DFT results

When Sn2ZrO6 (P-31m) is calculated with r²SCAN (remark: without LO-TO splitting), the highest optical phonon frequency at Γ is 715 cm⁻¹.
When Cs3K2AuSb2 (R-3m) (+2.4% biaxial strain in the (0001) plane) is calculated with RS-DDH, the calculated band-gap energy is 1.67 eV.
We ran PBEsol on MgSnN2 (Cm) and found that its Voigt–Reuss–Hill shear modulus is 58.09 GPa, its isotropic Young's modulus in the Voigt–Reuss–Hill (VRH) scheme is 151.0 GPa, its Poisson's ratio from the Hill-averaged bulk and shear moduli is 0.300, its polycrystalline longitudinal elastic wave velocity vl is 6.328 km s⁻¹ and its transverse acoustic velocity vT in polycrystalline form is 3.384 km s⁻¹.
When ordered In0.25Ga0.5Al0.25Sb (R3m) is calculated with MGGAC, the electron effective mass is 0.16 m₀.
When ordered In0.6Al0.4P0.4As0.6 (R3m) ((0001)-plane biaxial strain: +0.5%) is calculated with r²SCAN, the lowest zone-center optical phonon frequency (negative if imaginary) is 37.53 cm⁻¹.
We ran PBEsol+SOC on Mn2C (I4/mcm) and found that its N(E) within ~0.2 eV of EF is 1.248 states/eV per atom, its maximum local spin moment is 0.554 μ_B and its highest atom-resolved orbital moment mL in absolute value is 0.005 μ_B.
When beta-NaS ((0001)-plane biaxial strain: +3%, cell clamped out of plane) is calculated with GW (G0W0@PBE), the calculated band-gap energy is 3.04 eV.
When antiperovskite PtMn3N is calculated with rVV10 (remark: not the ground state), the formation energy is -0.29 eV per atom.
When SnNbTiC (P-6m2) is calculated with PBEsol, the volume is 14.9 Å^3/atom.
When Ca3STe2 (I4/mmm) (at the lattice parameters of Sr3STe2) is calculated with DD-r²SCANH, the calculated smallest direct gap is 3.526 eV.
When CuZrHf (P4/mmm) is calculated with PBEsol, the formation energy is -0.15 eV per atom.
We ran HSE06 on Zn3PbSe3Te (Pmm2) and found that its volume is 28.2 Å^3/atom.
We ran HSE06 on Ce2N2Se (P-3m1) (-3% biaxial strain in the (0001) plane, other dimensions held) (remark: without LO-TO splitting) and found that its highest optical phonon frequency at Γ is 489 cm⁻¹.
When FeMoHf2 (Fm-3m) is calculated with r²SCAN-L, the volume is 16.8 Å^3/atom.
Experimentally, ZnGaInO4 (phase not stated) at ambient pressure has a band gap of 3.4 eV. We ran HSE06 on ZnGaInO4 (R3m) (at 16 GPa) and found that its calculated band-gap energy is 3.33 eV.
We ran LDA on ScSeF (P63/mmc) and found that its incompressibility is 119 GPa.